Simulation summary

Calculations on *MoBr$_4$ + *B → *MoBr$_3$ + *BBr on Mo(110) with RPBE//rev-vdW-DF2 (remark: only an estimate, as no saddle converged; a reactant or product has no intact minimum; further bonds break past the saddle) yield an activation energy relative to the separately adsorbed reactants of 0.88 eV.
Calculations on CH$_3$CH$_2$C(ads) on TiN(100) with N/Ti termination with rev-vdW-DF2 (remark: this method missed its lab check) yield a ΔE$_{form}$ (ref. CH$_4$(g) and H$_2$(g)) of 3.44 eV.
With PBE0-D3(BJ)//ωB97X-D3(BJ), we obtain for the gas-phase ion-pair formation e⁻ + GeH2Et → GeHEt⁺ + H⁻ + e⁻ (remark: not checked against measurements) an E$_{th}$ (thermochemical, 0 K) of 9.87 eV.
Calculations on an O atom (bonded to 2 Ga and 1 Zn; 2.76 Å from the defect) at an O vacancy holding one H (charge +1; as H on metal; the missing O was bonded to 1 Ga and 2 Zn; nearest metals Ga at 1.6 Å, Zn at 2.0 Å, Zn at 2.1 Å, Zn at 3.4 Å and Ga at 3.6 Å) in a-InGaZnO$_4$ (low density, 5.24 g/cc) with LAK on r2SCAN geometries (remark: such values missed their lab check; a learned potential made the glass) yield a ¹⁷O quadrupole coupling C_Q (eQV_zz/h) of 4.91 MHz.